DFT results

crystal & space group & functional & theoretical least direct gap [eV] \\
\hline
Rb$_{2}$CuMgF$_{6}$ & P4/mmm, #123 & hybrid DFT (HSE06) & 3.18 \\